Simulation summary

IrRu4(10-11) surface (R-3m, No. 166) (slab thickness = 9.2 Å) was studied in WC (remark: doubtful: it includes the strain energy of another functional's geometry), where its surface energy γ equals 3.35 J/m^2. Within PBEsol, GaAgOS(001) surface (P2_1/c, No. 14) (slab thickness = 8.7 Å) is found to have a surface energy γ of 0.49 J/m^2. Within BEEF-vdW, Zn2AuLaSi(010) surface (Imm2, No. 44) (slab thickness = 12.7 Å) (remark: doubtful: it includes the strain energy of another functional's geometry) is found to have a surface energy γ of 1.07 J/m^2. The (110) surface of Sr2PdAg (P4/mmm) (5.3 Å film) was studied in PBEsol, where its surface energy γ equals 0.51 J/m^2. TiYGe(100) surface (I4/mmm, No. 139) (slab thickness = 8.0 Å) was studied in HSE06 (remark: doubtful: it includes the strain energy of another functional's geometry), where its surface energy γ equals 1.68 J/m^2. The (11-20) surface of Co4PdNi (P-6m2) (7.6 Å film) was studied in HSE06 (remark: doubtful: it includes the strain energy of another functional's geometry), where its surface energy γ equals 1.52 J/m^2. Within r²SCAN, Sr3As2(100) surface (Immm, No. 71) (slab thickness = 6.8 Å) is found to have a surface energy γ of 0.81 J/m^2. MoTa2(110) surface (I4/mmm, No. 139) (slab thickness = 4.5 Å) was studied in r²SCAN, where its surface energy γ equals 2.79 J/m^2. ordered Ta0.5Nb0.5Co(010) surface (P2_1/m, No. 11) (slab thickness = 7.8 Å) was studied in r²SCAN, where its surface energy γ equals 2.76 J/m^2. Within r²SCAN, Ni8Ti(101) surface (I4/mmm, No. 139) (slab thickness = 12.7 Å) is found to have a surface energy γ of 2.68 J/m^2. Within PBEsol, the (010) surface of NbMo5 (C2/m) (8.9 Å film) is found to have a surface energy γ of 3.03 J/m^2. MoVAs4(010) surface (Cm, No. 8) (slab thickness = 6.5 Å) was studied in PBEsol, where its surface energy γ equals 1.63 J/m^2. CuLaMg(10-10) surface (P-62m, No. 189) (slab thickness = 19.8 Å) was studied in PBEsol, where its surface energy γ equals 1.12 J/m^2. Within PBEsol, CsI2Br(001) surface (Pnma, No. 62) (slab thickness = 14.5 Å) is found to have a surface energy γ of 0.10 J/m^2. Within PET-MAD-S 1.6 (machine-learned potential), C14 Laves phase Mg2Ba(10-10) surface (slab thickness = 5.7 Å) is found to have a surface energy γ of 0.47 J/m^2. Cu2AsCl(11-20) surface (P3m1, No. 156) (slab thickness = 5.0 Å) was studied in BLYP (remark: doubtful: it includes the strain energy of another functional's geometry), where its surface energy γ equals 0.04 J/m^2. Within PBEsol, B2 ZnSc(110) surface (slab thickness = 4.7 Å) is found to have a surface energy γ of 1.50 J/m^2. InAgLaMg(110) surface (F-43m, No. 216) (slab thickness = 12.9 Å) was studied in r²SCAN, where its surface energy γ equals 0.84 J/m^2. The (100) surface of MgPbSe2 (C2/m) (10.1 Å film) was studied in PET-OMat-S (machine-learned potential), where its surface energy γ equals 0.57 J/m^2. Within MACE-MPA-0 (machine-learned potential), ScCeSb(100) surface (I4/mmm, No. 139) (slab thickness = 8.8 Å) is found to have a surface energy γ of 0.91 J/m^2. Within PBEsol, C40 NbSi2(11-20) surface (slab thickness = 4.0 Å) is found to have a surface energy γ of 2.29 J/m^2. The (101) surface of RhPdBi4 (P4/mmm) (11.6 Å film) was studied in PET-MAD-S 1.6 (machine-learned potential), where its surface energy γ equals 0.50 J/m^2. The (100) surface of YRh2Sn (I4/mmm) (4.5 Å film) was studied in PBEsol, where its surface energy γ equals 1.17 J/m^2. Within HSE06, the (010) surface of TaPd6Cu5 (Cmmm) (17.6 Å film) (remark: doubtful: it includes the strain energy of another functional's geometry) is found to have a surface energy γ of 1.37 J/m^2.